{"compound": "orthorhombic MgPdSr", "space_group": "Pnma, #62", "method": "r2SCAN", "colour CIELAB (L*)": 83, "colour CIELAB (a*)": 0.00, "colour CIELAB (b*)": 8, "colour CIELAB (C*)": 8}
{"compound": "CoPt2Te6", "space_group": "C2/m", "method": "r2SCAN+rVV10", "colour CIELAB (L*)": 74, "colour CIELAB (a*)": -1, "colour CIELAB (b*)": 1, "colour CIELAB (C*)": 1}
{"compound": "delafossite O₂PdRh", "method": "r2SCAN", "colour CIELAB (L*)": 66, "colour CIELAB (a*)": 4, "colour CIELAB (b*)": 0.00, "colour CIELAB (C*)": 4}
{"compound": "trigonal ordered Hf₀.₇₅Ti₀.₂₅Sb₀.₅As₀.₅", "space_group": "P3m1, #156", "method": "r2SCAN", "colour CIELAB (L*)": 74, "colour CIELAB (a*)": 0.00, "colour CIELAB (b*)": -1, "colour CIELAB (C*)": 1}